DFT-r2SCAN gives A15 Mo3Al (Pm-3n) a near-Fermi-level density of states (DOS, window half-width ≈ 0.4 eV) of 0.419 states/eV per atom, a Hill shear modulus of 128.8 GPa, an aggregate Young's modulus Y (VRH) of 327.2 GPa, a single-crystal elastic constant C11 of 452.4 GPa, a single-crystal elastic constant C12 of 130.0 GPa and a single-crystal elastic constant C44 of 110.8 GPa.
DFT-HSE06 gives hexagonal Al₃Ge₂PdSr₃ (P6̄2m) (remark: doubtful) a near-Fermi-level density of states (DOS, window half-width ≈ 0.2 eV) of 0.366 states/eV per atom.